Calculations on RbNaMgO2 [C2/c] (+3% biaxial strain in the (001) plane, other dimensions held) with r²SCAN+D3(BJ) yield a total (electronic + ionic) dielectric constant of 12.
Calculations on Ba4SbTe2I [I4/mmm] with HSE06 yield a calculated Eg of 1.2 eV.
With PBEsol, we obtain for hexagonal AuRhO₂ [P6₃/mmc] an elastic Debye temperature θD of 308.1 K.
Calculations on tetragonal magnesium telluride [P4₂/mnm] with r2SCAN (remark: without LO-TO splitting) yield an ω_max(Γ) of 277 cm-1.